Sr4Cr6TeO16 (space group C2, no. 5); PBE+U; cell volume per atom: 17.6 A^3/atom
HfNb2TiO8 (space group Pm), at 8 GPa; HSE03; calculated band-gap energy: 0.00 eV
Ba2LaTaO6 (space group C2/m, no. 12), -1% (001) biaxial strain; PBEsol; lattice parameter a: 10.38 Å; b-axis length: 6.002 Å; c: 6.167 Å; density: 7.243 g/cm³; avg. NN distance r_NN: 2.178 Å; minimum first-shell distance around Ta: 1.999 Å
rock-salt VC (space group Fm-3m); PBEsol; K_0: 327 GPa
ZnHgS2 (space group P-4m2); SevenNet-0 (machine-learned potential); lowest zone-centre optic mode frequency (negative when imaginary): 51.91 cm^-1
MoSeTe (space group Pm), +1.5% uniaxial strain along [001]; HSE06@PBE; calculated direct gap E_g,dir: 1.242 eV
L12 PtNi3; PBE; magnetic moment: 0.60 Bohr magnetons per atom [expt.: saturation moment per atom = 0.38 μB (Cu3Au type (L1_2), ordered, annealed, ordered; extrapolated to 0 K)]
Sr4Mn2Fe7O17 (space group P1, no. 1); PBE+U; heat of formation: -2.12 eV/atom